| Crystal | Space group | Case | Functional | Remark | Result |
|---|---|---|---|---|---|
| 4H-Ag | - | +1% uniaxial deformation along [11-20] | r²SCAN | - | average DOS within approximately ±0.2 eV of the Fermi level 0.264 states/eV per atom; ⟨vF⟩ 14.38 10⁵ m/s; energy difference ΔE with respect to the unstrained lattice 0.025 meV per atom; σ (uniaxial, tension positive) 0.428 GPa |
| WMoRu5Ag | Amm2 | +2.4% biaxial strain in the (001) plane | WC | doubtful: the average over energy may be far from the value at the Fermi level itself, and can even change the other way | average DOS within approximately ±0.2 eV of the Fermi level 0.851 states/eV per atom |
| YTi2Co3 | P4/mmm, tetragonal | - | LDA | doubtful | average DOS within approximately ±0.2 eV of the Fermi level 0.930 states/eV per atom |
| Hf6CdBi2 | P-62m | - | TM | - | average DOS within approximately ±0.2 eV of the Fermi level 0.528 states/eV per atom |